Formula & Space group & Case & Functional & Remark & Heat of solution of aluminum (references: bulk Al and bulk Si) [eV] \\
\hline
cubic NiSi2 & Fm-3m & aluminum atom occupying a silicon lattice site & PBEsol on r2SCAN geometries & not checked against measurements & -0.62 \\